Simulation summary

InAl4P4As (R3m, rhombohedral) / r2SCAN / calculated smallest direct gap 2.503 eV
Ba4Rh2AuZn (P-6m2, hexagonal) / HSE06 / density of states within about 0.2 eV of the Fermi level 0.628 states/eV per atom